{"formula": "LiNbO3-type FeGaO3", "sg": "R3c", "xc": "r2SCAN+U", "weak ferromagnetic magnetization μ_0M [mT]": 11.9}